First-principles data

[RPA@r2SCAN] SiP (silicon monophosphide) (space group R3m): E_f = -0.17 eV/atom [experiment: SiP (Cmc21): formation enthalpy -61.9 kJ/mol (298 K)]
[SCAN] BaBi2Te4 (space group R-3m) (remark: doubtful: it includes the strain energy of another functional's geometry): E_f = -0.63 eV/atom
[PET-OMat-S (machine-learned potential)] ZrSnS4 (space group I-4): E_f = -0.77 eV/atom
[HSE] CdCu3O4 (space group R3m) (remark: doubtful: it includes the strain energy of another functional's geometry): E_f = -0.26 eV/atom
[PET-OMat-S (machine-learned potential)] CaSiP2 (space group I-42d): E_f = -0.68 eV/atom
[MS2] MgCuF4 (space group P2_1/c) (remark: doubtful: it includes the strain energy of another functional's geometry): E_f = -2.59 eV/atom
[GGA-PBEsol] Zn3S2Te (space group R3m): E_f = -0.62 eV/atom
[HSE] Mg2Zn2Se3S (space group Pc): E_f = -1.17 eV/atom